{"formula": "NaSbSe2", "sg": "C2/c", "xc": "r2SCAN+rVV10", "B_0 [GPa]": 27}
{"formula": "ZrCo3Ge2", "sg": "C2/m", "xc": "r2SCAN", "B_0 [GPa]": 149}
{"formula": "NiZn2", "sg": "Immm", "xc": "r2SCAN", "B_0 [GPa]": 143}
{"formula": "FeGeSi30", "sg": "P1", "xc": "r2SCAN", "B_0 [GPa]": 96}
{"formula": "InIr2Ta2Sb", "sg": "P-4m2", "xc": "r2SCAN+rVV10", "B_0 [GPa]": 200}
{"formula": "Ge31Si", "sg": "I-43m", "xc": "r2SCAN", "B_0 [GPa]": 72}
{"formula": "MgAl4HfN6", "sg": "Cm", "xc": "r2SCAN", "B_0 [GPa]": 181}
{"formula": "RuSc3N", "sg": "Pm-3m", "xc": "r2SCAN", "B_0 [GPa]": 136}
{"formula": "Mg2TeSe", "sg": "P3m1", "xc": "r2SCAN+rVV10", "B_0 [GPa]": 43}
{"formula": "Ga2MgGe2", "sg": "P-3m1", "xc": "r2SCAN+rVV10", "B_0 [GPa]": 62}
{"formula": "In6Cs3Sb2As4", "sg": "Immm", "xc": "r2SCAN+rVV10", "B_0 [GPa]": 24}
{"formula": "MgGeTeO6", "sg": "P312", "xc": "r2SCAN", "B_0 [GPa]": 204}
{"formula": "MgZn4S5", "sg": "I-4", "xc": "r2SCAN", "B_0 [GPa]": 74}
{"formula": "BiGa3InNa3KSb15", "sg": "Pm", "xc": "r2SCAN+rVV10", "B_0 [GPa]": 26}
{"formula": "Ga2AuLiTe4", "sg": "P-4m2", "xc": "r2SCAN+rVV10", "B_0 [GPa]": 40}
{"formula": "Cr16O25", "sg": "P-3", "xc": "r2SCAN+U", "B_0 [GPa]": 186}